DFT results

[DD-RSH-CAM] luzonite-type AlGa3As4, Cr on the Al site, alloy with an ordered atomic arrangement (remark: this method missed its lab check on levels): zero phonon line (electron capture at charge 0) = 1.37 eV, relaxation energy (electron capture at charge 0) = 0.17 eV, mean phonon energy (electron capture at charge 0) = 23 meV, lower bound on the Huang Rhys factor (electron capture at charge 0) = 7.4, classical barrier to nonradiative capture (electron capture at charge 0) = 2.08 eV, emission peak if radiative (electron capture at charge 0) = 1.20 eV
[r2SCAN+rVV10 with HSE06 band edges] AlGaSb2 in P-4m2, No. 115, W on the Ga site, alloy with an ordered atomic arrangement: zero phonon line (hole capture at charge 0) = 0.68 eV, relaxation energy (hole capture at charge 0) = 0.06 eV, emission width at 300 K (hole capture at charge 0) = 0.13 eV